Computed values

With HSE06, we obtain for an iron-on-gallium substitution paired with a lithium-on-gallium substitution (Fe_Ga–Li_Ga) in monoclinic Ga2O3 (charge -1, spin 2, on the Ga site with 4 O at a mean 1.84 Å and the Ga site with 6 O at a mean 2.00 Å, about C1 symmetry, nucleus: Li with 4 O at 1.83 to 2.09 Å, part of the defect, 3.4 Å from the atom with the most spin) a ⁷Li isotropic hyperfine coupling constant of 0.30 MHz, a dipolar HFCC A_dip of ⁷Li (A∥ = A_iso + 2A_dip) of 0.82 MHz, a ⁷Li quadrupole coupling constant (QCC) of -0.15 MHz and a Voronoi atomic spin population ρ of 0.003 electrons.